r²SCAN+D3(BJ) run on F2 Na4 Se2 Sr1 (P4/mmm, No. 123) finished: me* = 0.47 m_0
PBE run on indium scandium nitride (InSc₃N₄) (Pmm2, No. 25), +3% biaxial strain parallel to (001) finished: me* = 0.36 m_0
RPBE run on magnesium zinc oxide (MgZn₃O₄) (P3m1, No. 156), ε_biax = -3.6% in the (0001) plane, all other strains zero (remark: doubtful: the differences between the cells may be largely numerical noise or rounding) finished: me* = 0.26 m_0
GFN1-xTB (tight binding) run on SnSi7C8 (Cm), -4.5% uniaxial strain along [001] finished: me* = 0.62 m_0